Computed values

| Crystal | Method | d_TS(P–P) of the breaking bond [Å] | Modulus of the imaginary harmonic frequency of the transition structure on a rigid slab [1/cm] | net Bader charge of the adsorbate at the transition state [e] | ZPE correction to the forward barrier [eV] |
|---|---|---|---|---|---|
| P2* → 2 P* on the Al-terminated (100) surface of RuAl | rev-vdW-DF2 | 2.52 | 62 | -2.36 | -0.02 |